Computed values

α-Al2O3 in R-3c, interstitial platinum (Pt_i), spin-polarized, total moment 1 μB at charge state -1 and 0 μB at charge state -2, not the lowest-energy structure but a metastable one at charge state -1
functional: DD-r2SCAN
remark: one charge is never the lowest (negative U); one vibration describes it poorly; such values missed their lab check
HR factor, q = -1, starting at the q = -2 geometry: 47
effective phonon energy at charge -1, -1/-2 configuration coordinate: 35 meV
HR factor, q = -2, starting at the q = -1 geometry: 54
effective phonon energy at charge -2, -1/-2 configuration coordinate: 44 meV
emission bandwidth at 0 K for electron capture by a center of charge -1: 0.63 eV
emission FWHM at 0 K for hole capture in charge state -2: 0.53 eV

low quartz (SiO2), interstitial fluorine complexed with nitrogen at the oxygen position (F_i–N_O), μ_tot(q = -1) = 1 μB, μ_tot(q = -2) = 0 μB
functional: HISS
remark: it has rearranged away from the named sites; the pair isn't bound at some charges; one vibration describes it poorly; such values missed their lab check
HR factor, q = -1, starting at the q = -2 geometry: 54
effective phonon energy at charge -1, -1/-2 configuration coordinate: 26 meV
HR factor, q = -2, starting at the q = -1 geometry: 74
effective phonon energy at charge -2, -1/-2 configuration coordinate: 31 meV
emission bandwidth at 0 K for electron capture by a center of charge -1: 0.51 eV
emission FWHM at 0 K for hole capture in charge state -2: 0.48 eV